Simulation summary

Calculations on an O vacancy near the interface of amorphous SiO2 on amorphous InGaZnO4 (4.3 Å into the amorphous SiO2 from interface 2, at a site bonded to 2 Si) with HISS (remark: one site in one model; shallow levels aren't counted; includes a wider rearrangement of the stack) yield a stable charge state q for any EF in the a-InGaZnO4 gap of 2 e.
With TASK, we obtain for Ti on Ga's site near the interface of amorphous Al2O3 on amorphous InGaZnO4 (2.2 Å into the amorphous InGaZnO4 from interface 1) (remark: one site in one model; shallow levels aren't counted) a stable charge state q for any EF in the a-InGaZnO4 gap of 1 e.
With HSE06 hybrid DFT, we obtain for hydrogen interstitial close to the amorphous HfO2/amorphous InGaZnO4 interface (3.3 Å from interface 2 in a-HfO2, bonded to 1 O for q = +1 and to 1 Hf + 1 In for q = -1) (remark: one site in one model; shallow levels aren't counted) a stable charge state q for any EF in the a-InGaZnO4 gap of 1 e.